First-principles data

a-InGaZnO₄ cooled at a rate of 3 × 10¹² K/s, O atom (bonded to 1 In, 1 Ga and 1 Zn; 3.88 Å from the defect) at an O vacancy holding one H (charge +1; as H on metal; the missing O was bonded to 3 In; nearest metals In at 1.9 Å, In at 2.2 Å, In at 2.3 Å, Ga at 2.9 Å and Ga at 3.5 Å)
functional: HSE06 on r2SCAN geometries
remark: such values missed their lab check; a learned potential made the glass
¹⁷O quadrupole coupling C_Q (eQV_zz/h): -5.06 MHz